Computed values

We ran PET-OMAD-S (machine-learned potential) on hexagonal TaNbC$_{2}$ (P$\bar{6}$m2, #187) and found that its formation energy is -0.44 eV per atom.
We ran LDA on a (100)-oriented orthorhombic GeSiO$_{4}$ surface (Pmn2$_{1}$, #31) (6.9 Å thick) and found that its electron affinity is 5.91 eV.
Experimentally, bulk SiO2 (phase not stated) has a band gap of 9.0 eV (300 K). When the (110) surface plane of orthorhombic tridymite (silica) (C222$_{1}$, #20) (13.1 Å thick) is calculated with HSE06@PBE, the calculated band gap is 3.95 eV.
We ran r²SCAN on the (11$\bar{2}$0) surface plane of silver subfluoride (Ag$_{2}$F) (7.4 Å thick) and found that its mean distance to the nearest neighbour is 2.428 Å, its distance between the film's outermost nuclei is 6.100 Å and its shortest distance between two atoms is 2.411 Å.
We ran LDA on SnGeSe2 (Pmc21) and found that its calculated smallest direct gap is 0.800 eV.
We ran WC on a (110)-oriented slab of NiFe (~10 Å thick) (remark: doubtful) and found that its spin polarisation near the Fermi level is -69.66 %.
When a Cd$_{Ag}$ center (site 2 of 4) in monoclinic silver aluminum telluride (Pm, #6) (1 of 8 replaced) is calculated with PBE (remark: doubtful: it includes the strain energy of another functional's geometry), the substitution energy is -0.49 eV.
We ran PBEsol on a (11$\bar{2}$0)-oriented rhombohedral Sr$_{2}$OS surface (R$\bar{3}$m, #166) (7.9 Å thick) and found that its ionization energy is 4.24 eV.
When Ge substituting for Al (site 2 of 3) in Al2O3 (R-3) (6.25% Ge) is calculated with LDA (VWN), the net spin moment of the cell is 0.990 μB and the largest spin moment on one atom is 0.324 μB.
When a Se$_{Cl}$ center in orthorhombic CsHClF (Ima2, #46) (1 of 8 replaced) is calculated with PBEsol, the substitution energy is 3.21 eV.
We ran PBEsol on a (11$\bar{2}$0)-oriented LiNbO3-type lithium tantalate surface (5.1 Å thick) and found that its electron affinity is 2.48 eV.
When a (10$\bar{1}$0)-oriented trigonal Cu$_{5}$Zn surface (P$\bar{3}$m1, #164) (8.8 Å thick) is calculated with PBE (remark: doubtful), the density of states within about 0.2 eV of the Fermi level is 0.298 states/eV per atom.
When a (010)-oriented monoclinic NaLiSb$_{2}$Se$_{4}$ surface (Cm, #8) (8.6 Å thick) is calculated with PBEsol, the mean distance to the nearest neighbour is 2.609 Å, the distance between the film's outermost nuclei is 6.125 Å and the shortest distance between two atoms is 2.494 Å.
We ran r²SCAN on a (10$\bar{1}$0)-oriented trigonal Sc$_{2}$InN$_{3}$ surface (P$\bar{3}$m1, #164) (11.1 Å thick) and found that its surface energy is 3.05 J/m².
We ran PBEsol on a two-dimensional (2D) nanosheet of InSbSeSTe and found that its mean distance to the nearest neighbour is 2.758 Å, its height between the outermost atoms is 6.646 Å, its lattice constant a is 6.904 Å, its lattice constant b is 11.98 Å, its mean distance from Se to its 3 nearest neighbours is 2.833 Å and its mean distance from S to its 3 nearest neighbours is 2.654 Å.
We ran r²SCAN on the (100) surface of TaMo (Cmmm) (6.4 Å film) and found that its calculated band gap is 0.00 eV.